Computed values

1. tetragonal Ti$_2$Rh (#139): PBE density 7.12 g/cm³, energy above competing phases -100 meV/atom, cohesive energy 6.05 eV/atom, states at Fermi level 0.45 per eV per atom; vs experiment: Ti2Rh (phase not stated): density 6.76 g/cm³
2. tetragonal EuIrSi (#109): r2SCAN density 9.86 g/cm³, energy above competing phases 66 meV/atom, cohesive energy 5.49 eV/atom, states at Fermi level 1.17 per eV per atom
3. monoclinic BaSbS$_2$I (#15): PBE density 4.45 g/cm³, energy above competing phases 30 meV/atom, cohesive energy 3.52 eV/atom
4. AgReO4 (C2/m): r2SCAN density 6.35 g/cm³, energy above competing phases 40 meV/atom, cohesive energy 5.00 eV/atom; vs experiment: AgReO4 (I41/a): density 7.05 g/cm³ (298 K)
5. NaC6 (P6/mmm): r2SCAN+rVV10 density 2.18 g/cm³, cohesive energy 6.75 eV/atom, states at Fermi level 0.229 per eV per atom
6. tetragonal SrCrHO$_2$ (#123): PBE density 5.15 g/cm³, energy above competing phases -18 meV/atom, cohesive energy 4.68 eV/atom, states at Fermi level 0.30 per eV per atom
7. tetragonal ThMnSiN (#129): r2SCAN density 7.61 g/cm³, energy above competing phases 42 meV/atom, cohesive energy 5.70 eV/atom, states at Fermi level 0.21 per eV per atom
8. orthorhombic Rb$_2$PdAs$_2$ (#63): r2SCAN density 4.58 g/cm³, cohesive energy 2.89 eV/atom
9. hexagonal LuPdB (#194): r2SCAN density 10.22 g/cm³, energy above competing phases 392 meV/atom, cohesive energy 5.34 eV/atom, states at Fermi level 0.73 per eV per atom
10. orthorhombic La$_2$Ti$_4$O$_{11}$ (#65): r2SCAN+U density 5.10 g/cm³, energy above competing phases 41 meV/atom
11. tetragonal LaIrPtSnGe (#129): PBE density 11.31 g/cm³, energy above competing phases 57 meV/atom, cohesive energy 5.58 eV/atom, states at Fermi level 0.56 per eV per atom
12. SnFeY2O7 (C2/m, monoclinic): r2SCAN+U density 5.80 g/cm³, energy above competing phases 32 meV/atom